Calculated properties

r2SCAN run on Cu2ScInO4 (space group P-3m1) finished: ω_LO,max = 734 cm^-1
r2SCAN and r2SCAN+rVV10 run on Pb2Ti3O8 (space group C2/m, No. 12) finished: ω_LO,max = 713 cm^-1
r2SCAN run on Mg2SiO4 (space group I-42d) finished: ω_LO,max = 1025 cm^-1
r2SCAN run on BiZnInS4 (space group Imma, No. 74) finished: ω_LO,max = 329 cm^-1